[PBEsol] Li2SrGeSe4 in I-42m: strong optical absorption onset E_onset at 10 μm⁻¹ = 2.719 eV, reflectance R at λ = 589 nm = 25.00 %, n(589 nm) = 3.000, imaginary refractive index (589 nm) = 0.024, n(193 nm) = 1.987, imaginary refractive index (193 nm) = 2.075